DFT results

Task: estimate the PET-OMat-S (machine-learned potential) result for monoclinic NiWO4 (+1.5% biaxial strain in (001), no Poisson relaxation).
Answer: energy relative to the unstrained cell 5.094 meV/atom and mean in-plane stress, positive in tension 4.651 GPa

Q: What does r²SCAN+SOC give for Hg1 Te2 Zn1 in R3m, #160 (-2% (0001) biaxial strain)?
A: The energy relative to the unstrained cell is 6.681 meV/atom and the mean in-plane stress, positive in tension is -1.725 GPa.

Q: What does WC give for Hf2 N6 Nb1 Zr3 in P3m1, #156?
A: The density of states within about 0.4 eV of the Fermi level is 0.294 states/eV per atom.

Task: estimate the LDA result for As3 In5 N2 in C2, #5.
Answer: volume 22 Å³ per atom

Q: What does PET-OMat-S (machine-learned potential) give for Ge2 Ir1 Pt1 in Pmn2_1, #31 (under an applied pressure of 6 GPa)?
A: The volume is 16 Å³ per atom.

Task: estimate the SevenNet-0 (machine-learned potential) result for fluorite-type PtGa2 (+1.6% biaxial strain in (001), no Poisson relaxation) (remark: without LO-TO splitting).
Answer: top optical phonon 128 cm⁻¹

Q: What does MACE-MPA-0 (machine-learned potential) give for Bi1 Ca2 O6 Ta1 in I4/m, #87?
A: The volume is 15 Å³ per atom.

Q: What does PET-OMat-S (machine-learned potential) give for Co2Ag2AlAs in P3m1?
A: The volume is 15 Å³ per atom.

Task: estimate the GFN1-xTB (tight binding) result for CuPt-ordered InGaP2 in R3m, #160.
Answer: volume 24 Å³ per atom

Task: estimate the PET-MAD-S 1.6 (machine-learned potential) result for Li2 S7 Sr1 Ta2 in I4/mmm, #139 (remark: without LO-TO splitting).
Answer: top optical phonon 403 cm⁻¹

Task: estimate the PBEsol result for MoVN2 in P4/mmm (at 20 GPa).
Answer: volume 9 Å³ per atom

Q: What does PBE give for Heusler Co2MnSi in Fm-3m (+2.25% shear strain between [110] and [001])?
A: The calculated band gap is 0.0 eV.
When unstrained Co2MnSi (full-Heusler, Fm-3m) is measured, the band gap is 0 eV (metallic, no gap).

Q: What does r2SCAN give for GdIn in Pm-3m?
A: The net moment is 3.7 μB per atom.

Task: estimate the PBEsol result for Mo1 Nb2 W2 in Cm, #8.
Answer: volume 16 Å³ per atom

Task: estimate the rev-vdW-DF2 result for Mo5 S4 Se6 in P-3m1, #164.
Answer: density 6.212 g/cm³, mean distance to the nearest neighbour 2.496 Å, lattice constant a 3.243 Å, lattice constant c 31.76 Å and mean distance from the Mo site to its 6 nearest neighbours 2.507 Å

Q: What does LDA give for Hf1 O2 in P4_2/nmc, #137 (under an applied pressure of 2 GPa) (remark: without LO-TO splitting)?
A: The top optical phonon is 683 cm⁻¹.
Experimentally, Hf1 O2 (monoclinic, P21/c) at ambient pressure has a highest zone-centre phonon of 774 cm⁻¹ (highest Raman-active mode, Raman spectroscopy).

Q: What does r2SCAN give for zinc-blende InSb in F-43m?
A: The shear modulus (Hill average) is 21.91 GPa, the Young's modulus (Hill average) is 56.07 GPa, the elastic constant C11 is 62.20 GPa, the elastic constant C12 is 32.43 GPa, the elastic constant C44 is 28.39 GPa and the Poisson's ratio (Hill average) is 0.279.
Experimentally, InSb (F-43m) has a shear modulus of 23 GPa (isotropic average), a Young's modulus of 61.9 GPa (zincblende, isotropic polycrystal average), a C11 of 67.2 GPa (zincblende, 298 K), a C12 of 36.7 GPa (single crystal, 298 K, adiabatic), a C44 of 31.32 GPa and a Poisson's ratio of 0.27 (sphalerite).

Task: estimate the PBE result for Al1 La1 O4 Sr1 in I4mm, #107.
Answer: energy of formation -3.1 eV per atom

Q: What does PBE give for Mo3 S8 Ti1 in P-6m2, #187 (-1% (0001) biaxial strain) (remark: doubtful: the average over energy may be far from the value at the Fermi level itself, and can even change the other way)?
A: The density of states within about 0.4 eV of the Fermi level is 0.128 states/eV per atom.

Task: estimate the MACE-MPA-0 (machine-learned potential) result for Lu1 N3 Sc2 in Immm, #71 (+1.6% strain applied along the [001] axis).
Answer: energy relative to the unstrained cell 3.627 meV/atom and uniaxial stress, positive in tension 5.938 GPa

Task: estimate the PBEsol result for Al1 Ga1 In2 P4 in R3m, #160.
Answer: mean electron mass 0.11 electron masses

Task: estimate the PBE result for Ag2Hg2Cl3Br in Pmm2.
Answer: density 6.114 g/cm³, mean distance to the nearest neighbour 2.716 Å, lattice constant a 4.264 Å, lattice constant b 5.425 Å and mean distance from the Hg site to its 6 nearest neighbours 3.211 Å

Q: What does MACE-MPA-0 (machine-learned potential) give for SiGe in P3m1 (+2% biaxial strain in the (0001) plane)?
A: The energy relative to the unstrained cell is 9.240 meV/atom and the mean in-plane stress, positive in tension is 3.261 GPa.

Q: What does SevenNet-l3i5 (machine-learned potential) give for CdInAlO4 in R3m?
A: The shear modulus (Hill average) is 39.40 GPa, the Young's modulus (Hill average) is 108.7 GPa, the elastic constant C11 is 202.6 GPa, the elastic constant C12 is 111.0 GPa, the elastic constant C13 is 117.1 GPa and the elastic constant C33 is 276.7 GPa.